Q: What does HSE06 on r2SCAN geometries give for a Ga atom (neighbours O at 1.83, 1.88, 1.94 and 2.08 Å; nearest metal Ga at 2.72 Å; 1.84 Å from the defect) at an O vacancy (charge +1; the missing O was bonded to 2 Ga and 1 Zn; nearest metals Ga at 1.6 Å, Ga at 1.8 Å, Zn at 2.5 Å, Ga at 3.0 Å and Zn at 3.3 Å) in amorphous Ga-Zn-O with Ga:Zn = 1:1 (remark: a learned potential made the glass; this form is never the stable one in HSE06)?
A: The l = 0 component of the spin population in the atom's PAW augmentation sphere is 0.022 electrons, the α minus β p-electron population in the atom's PAW sphere is 0.046 electrons and the d-orbital spin population in the atom's PAW sphere is 0.018 electrons.

Q: What does rev-vdW-DF2 give for the surface reaction acac(ads) → CH3C(O)CHC(CH2)O(ads) + H(ads) on Cu(111) (acac: acetylacetonate) (remark: this method missed its lab check)?
A: The Ea from the adsorbed reactant is 1.16 eV.

Task: estimate the harmonic transition-state theory on RPBE//rev-vdW-DF2 result for the reaction H2* → 2 H* on Ru(0001) precovered with 1.3 dmpd per nm² (1.59 nm² cell, dmpd: 2,4-dimethylpentadienyl).
Answer: log10 k_fwd (s⁻¹) at 200 °C 11.8, log10 k_fwd (s⁻¹) at 300 °C 12.0, log10 k_fwd (s⁻¹) at 400 °C 12.1, log10 of the reverse rate coefficient in s⁻¹ per surface site at 300 °C, for unit coverages of the reacting species 8.0 and base-10 logarithm of the reaction probability per incident gas molecule at 300 °C, if not blocked by the layer -0.2

Task: estimate the PW6B95-D3(BJ)//ωB97X-D3(BJ) result for the gas-phase abstraction Hf(N(CH3)2)4 + H → Hf(CH3NCH2)(N(CH3)2)3 + H2 (remark: the same calculation in ωB97M-V missed its lab check on transition metals' reaction enthalpies).
Answer: ΔH of reaction at 298 K -66.1 kJ/mol

Task: estimate the r2SCAN+rVV10 result for the Pt(111)/wz-Al0.67Sc0.33N(0001)/Pt(111) heterostructure under short-circuit conditions (12 cation planes thick, ordered alloy with zigzag chains of the rarer cation, fcc Pt strained to fit the film, abrupt single-domain model, at the interface that the polarization points toward) (remark: not checked against measurements).
Answer: areal density of Al(film)–Pt(electrode) contacts 7.2 per nm², shortest distance from a film aluminum atom to an electrode platinum atom 2.54 Å, mean interfacial bond length between film Al and electrode Pt 2.54 Å, areal density of Sc(film)–Pt(electrode) contacts 14.5 per nm², shortest distance from a film scandium atom to an electrode platinum atom 2.69 Å and mean interfacial bond length between film Sc and electrode Pt 3.14 Å

Q: What does ωB97X-D3(BJ) give for the transition state of the gas-phase addition WO2Cl2 + Si2H6 → W(SiH3O)2Cl2 (singlet path) (remark: spin-contaminated)?
A: The modulus of the imaginary frequency ω‡ is 442 cm-1, the sum of Hirshfeld charges on the atoms of the first reactant is -0.03 e and the magnitude of the net spin population on the first reactant's atoms is 0.54.

Q: What does optB88-vdW//rev-vdW-DF2 give for the reaction Mo(NH2)(Cp)* → MoCp(NH)* + H* on Mo/N-terminated β-Mo2N(001) (remark: the same calculation in rev-vdW-DF2 missed its lab check)?
A: The Ea from the adsorbed reactant is 1.00 eV.

Task: estimate the r2SCAN+rVV10 result for the non-polar Pbcn phase of Hf0.5Zr0.5O2 with 12.5% of the cations replaced by Y and 12.5% by Ta (zero external stress, random alloy modelled by one Hf12Zr12Y4Ta4O64 SQS).
Answer: ECN(Ta) 5.6, average bond distance of Ta to its bonded neighbors 1.981 Å, ECN(O) 2.8 and average bond distance of O to its bonded neighbors 2.080 Å